Computed values

* solid Ge2H6S (SMILES [GeH3][S][GeH3]), molecular crystal, space group Pbcn, 8 formula units per primitive cell, hypothetical packing copied from the Si analogue: rev-vdW-DF2 ⟨Ge–S⟩ 2.261 Å, smallest intermolecular Ge–S separation 3.43 Å, nearest Ge–Ge distance between neighbouring molecules 4.12 Å, smallest intermolecular Ge–H separation 3.20 Å